Relaxed structures from a DFT study of N on O's site next to Sr on Zr's site in ZrO2 (P21/c); at a 3-fold site of O

They can include metastable forms, forms that only their symmetry keeps from distorting, and reference structures, such as a clean host or a free molecule. Many lattices were held, and may come from another functional. Learned potentials proposed many of the starting structures, and made any amorphous part.

A supercell with the defect (1 N, 47 O, 1 Sr and 23 Zr atoms, charge -1), relaxed in r2SCAN:
72
Lattice="-6.0151 5.2249 5.2704 -6.0151 -5.2249 5.2704 3.43 0 10.5114" pbc="T T T"
O -3.466 0.91 3.45
Zr -1.777 -0.202 3.714
Zr -4.687 -2.821 4.201
Zr -4.639 2.4 4.222
O -2.961 -1.744 4.417
O -1.132 1.341 5.135
O -5.812 -1.29 5.388
O -0.685 -1.13 5.375
O -5.782 3.966 5.364
O -3.921 -3.505 6.116
O -3.918 1.764 6.129
Zr -2.125 -2.378 6.285
Zr -5.204 -5.004 6.761
Zr -5.088 0.184 6.818
Zr 0.02 0.248 6.792
O -3.34 -0.907 7.005
O -6.721 1.297 7.701
O -6.717 -3.835 7.77
O -1.57 1.353 7.774
O -6.337 4.019 7.859
O -6.233 -1.35 7.988
O -1.001 -1.349 7.993
O -4.351 0.604 8.723
O -9.505 0.909 8.718
O 0.746 0.869 8.727
O -4.49 -4.495 8.785
Zr -2.628 -0.301 8.981
Zr 2.489 -0.194 8.993
Zr -7.704 -0.131 9.008
Sr -5.187 2.646 9.332
Zr -5.581 -2.806 9.409
Zr -0.528 2.372 9.409
O -3.736 -1.922 9.636
O -8.954 -1.66 9.773
N -2.706 3.484 9.892
O -1.949 1.097 10.469
O -7.158 1.229 10.477
O -1.472 -1.375 10.649
O -6.564 -1.259 10.587
O 0.327 1.719 11.322
O -4.828 -3.447 11.365
O -4.739 1.807 11.529
Zr -8.174 -2.355 11.621
Zr -3.065 -2.429 11.626
Zr -3.054 2.759 11.864
Zr -5.914 0.24 12.002
Zr -0.836 0.163 12.052
O 0.831 -0.925 12.31
O -4.171 -0.839 12.279
O -4.223 4.403 12.318
O -9.516 -0.965 12.437
O -7.484 1.41 13.034
O -2.41 -3.882 13.061
O -2.355 1.294 13.13
O -7.008 -1.275 13.164
O -1.922 -1.371 13.293
O -1.908 3.891 13.339
O -5.232 0.822 14.012
Zr -8.632 0.017 14.052
Zr -3.506 -0.245 14.283
Zr -6.373 2.395 14.7
O -4.736 -1.756 14.949
O -4.643 3.447 14.935
O -2.858 -3.955 15.667
O -7.958 1.193 15.698
O -2.798 1.259 15.664
O -7.492 -1.4 15.99
O -5.651 1.731 16.611
Zr -3.999 -2.385 16.868
Zr -3.9 2.809 16.897
Zr -6.826 0.264 17.378
O -5.173 -0.895 17.611

A supercell with the defect (1 N, 47 O, 1 Sr and 23 Zr atoms, charge -1), relaxed in HSE06:
72
Lattice="-6.0151 5.2249 5.2704 -6.0151 -5.2249 5.2704 3.43 0 10.5114" pbc="T T T"
O -3.451 0.94 3.418
Zr -1.788 -0.197 3.712
Zr -4.685 -2.824 4.199
Zr -4.64 2.399 4.222
O -2.978 -1.719 4.44
O -1.123 1.351 5.127
O -5.823 -1.294 5.392
O -0.702 -1.118 5.386
O -5.796 3.96 5.377
O -3.907 -3.535 6.081
O -3.897 1.731 6.089
Zr -2.134 -2.375 6.278
Zr -5.206 -5 6.76
Zr -5.085 0.188 6.816
Zr 0.021 0.256 6.8
O -3.362 -0.95 7.032
O -6.715 1.295 7.69
O -6.707 -3.829 7.762
O -1.554 1.362 7.766
O -6.35 4.034 7.867
O -6.238 -1.339 7.999
O -1.015 -1.343 8.003
O -4.461 -4.439 8.734
O -4.315 0.65 8.673
O -9.488 0.936 8.693
O 0.764 0.903 8.701
Zr -2.631 -0.304 8.975
Zr 2.482 -0.196 8.996
Zr -7.708 -0.13 9.007
Sr -5.205 2.645 9.335
Zr -5.582 -2.803 9.41
Zr -0.524 2.375 9.415
O -3.764 -1.873 9.675
O -8.973 -1.633 9.798
N -2.666 3.535 9.939
O -1.925 1.094 10.447
O -7.149 1.23 10.474
O -6.578 -1.26 10.592
O -1.484 -1.384 10.66
O -4.807 -3.486 11.331
O 0.356 1.688 11.294
O -4.703 1.761 11.488
Zr -8.182 -2.354 11.614
Zr -3.07 -2.426 11.626
Zr -3.061 2.763 11.869
Zr -5.911 0.243 12.001
Zr -0.829 0.168 12.047
O 0.809 -0.953 12.343
O -4.196 -0.876 12.313
O -4.251 4.368 12.351
O -9.541 -1.002 12.468
O -2.398 -3.887 13.049
O -7.476 1.414 13.027
O -2.342 1.292 13.116
O -7.023 -1.263 13.161
O -1.936 -1.368 13.3
O -1.932 3.894 13.356
Zr -8.629 0.018 14.022
O -5.211 0.857 13.98
Zr -3.509 -0.248 14.279
Zr -6.372 2.391 14.705
O -4.753 -1.723 14.98
O -4.668 3.481 14.973
O -2.846 -3.955 15.659
O -7.936 1.18 15.679
O -2.789 1.263 15.653
O -7.471 -1.431 16.04
O -5.635 1.706 16.588
Zr -4.002 -2.379 16.869
Zr -3.908 2.815 16.9
Zr -6.817 0.266 17.379
O -5.184 -0.919 17.644

A supercell with the defect (1 N, 47 O, 1 Sr and 23 Zr atoms, charge -1), relaxed in PBEsol:
72
Lattice="-6.0151 5.2249 5.2704 -6.0151 -5.2249 5.2704 3.43 0 10.5114" pbc="T T T"
O -3.454 0.928 3.429
Zr -1.783 -0.206 3.712
Zr -4.691 -2.829 4.199
Zr -4.641 2.395 4.221
O -2.975 -1.73 4.43
O -1.131 1.342 5.133
O -5.815 -1.292 5.389
O -0.692 -1.127 5.377
O -5.79 3.965 5.369
O -3.911 -3.524 6.101
O -3.904 1.746 6.106
Zr -2.13 -2.371 6.284
Zr -5.213 -4.997 6.758
Zr -5.091 0.193 6.813
Zr 0.015 0.256 6.794
O -3.356 -0.928 7.017
O -6.721 1.297 7.697
O -6.719 -3.833 7.767
O -1.57 1.356 7.769
O -6.34 4.023 7.864
O -6.234 -1.347 7.991
O -1.009 -1.349 7.994
O -4.335 0.628 8.696
O -9.493 0.923 8.71
O 0.753 0.885 8.71
O -4.479 -4.467 8.755
Zr -2.628 -0.306 8.978
Zr 2.486 -0.199 8.994
Zr -7.703 -0.138 9.01
Sr -5.203 2.638 9.337
Zr -5.588 -2.81 9.408
Zr -0.532 2.371 9.412
O -3.752 -1.899 9.653
O -8.962 -1.647 9.785
N -2.648 3.52 9.917
O -1.942 1.098 10.46
O -7.15 1.232 10.476
O -6.566 -1.259 10.588
O -1.476 -1.379 10.652
O -4.816 -3.469 11.344
O 0.348 1.697 11.304
O -4.708 1.781 11.501
Zr -8.171 -2.352 11.619
Zr -3.064 -2.423 11.624
Zr -3.046 2.767 11.87
Zr -5.911 0.248 12
Zr -0.833 0.17 12.048
O -4.184 -0.86 12.297
O 0.818 -0.944 12.329
O -4.238 4.383 12.332
O -9.539 -0.996 12.453
O -7.474 1.414 13.029
O -2.407 -3.883 13.057
O -2.348 1.292 13.126
O -7.011 -1.268 13.156
O -1.925 -1.372 13.294
O -1.916 3.896 13.354
Zr -8.633 0.02 14.017
O -5.215 0.842 13.993
Zr -3.503 -0.254 14.282
Zr -6.376 2.387 14.703
O -4.747 -1.739 14.964
O -4.659 3.464 14.955
O -2.856 -3.954 15.664
O -7.949 1.178 15.688
O -2.795 1.26 15.66
O -7.46 -1.424 16.036
O -5.642 1.722 16.602
Zr -4 -2.375 16.87
Zr -3.899 2.816 16.898
Zr -6.826 0.272 17.379
O -5.182 -0.907 17.631

A supercell with the defect (1 N, 47 O, 1 Sr and 23 Zr atoms, charge -1), relaxed in RPBE:
72
Lattice="-6.0151 5.2249 5.2704 -6.0151 -5.2249 5.2704 3.43 0 10.5114" pbc="T T T"
O -3.479 0.88 3.48
Zr -1.769 -0.209 3.714
Zr -4.689 -2.823 4.205
Zr -4.638 2.395 4.224
O -2.943 -1.772 4.391
O -1.14 1.332 5.14
O -5.799 -1.287 5.384
O -0.667 -1.137 5.368
O -5.772 3.971 5.357
O -3.935 -3.48 6.152
O -3.937 1.793 6.163
Zr -2.12 -2.376 6.286
Zr -5.21 -5.003 6.761
Zr -5.09 0.185 6.82
Zr 0.022 0.246 6.789
O -3.322 -0.872 6.975
O -6.728 1.302 7.712
O -6.729 -3.835 7.775
O -1.586 1.35 7.777
O -6.325 4.001 7.857
O -6.225 -1.359 7.979
O -0.991 -1.355 7.985
O -9.52 0.881 8.748
O -4.523 -4.548 8.832
O -4.373 0.574 8.758
O 0.724 0.834 8.756
Zr -2.627 -0.303 8.981
Zr 2.488 -0.197 8.991
Zr -7.698 -0.133 9.006
Sr -5.168 2.646 9.333
Zr -5.58 -2.809 9.408
Zr -0.534 2.37 9.405
O -3.713 -1.965 9.598
O -8.936 -1.687 9.746
N -2.697 3.471 9.873
O -1.972 1.098 10.478
O -7.163 1.228 10.478
O -1.462 -1.368 10.64
O -6.55 -1.256 10.579
O 0.306 1.747 11.349
O -4.846 -3.413 11.396
Zr -8.168 -2.353 11.621
Zr -3.059 -2.428 11.624
O -4.761 1.843 11.563
Zr -3.048 2.762 11.863
Zr -5.914 0.241 12
Zr -0.837 0.165 12.053
O -4.149 -0.81 12.246
O 0.854 -0.894 12.273
O -4.199 4.435 12.287
O -9.499 -0.934 12.407
O -7.492 1.409 13.037
O -2.422 -3.876 13.071
O -2.365 1.296 13.139
O -6.996 -1.283 13.158
O -1.907 -1.376 13.287
O -1.892 3.888 13.333
O -5.251 0.788 14.04
Zr -8.645 0.022 14.055
Zr -3.504 -0.25 14.281
Zr -6.373 2.39 14.697
O -4.717 -1.789 14.918
O -4.62 3.41 14.899
O -2.871 -3.957 15.673
O -7.97 1.192 15.708
O -2.808 1.251 15.672
O -7.487 -1.39 15.977
O -5.668 1.76 16.638
Zr -3.999 -2.384 16.865
Zr -3.894 2.806 16.894
Zr -6.83 0.268 17.382
O -5.158 -0.868 17.579
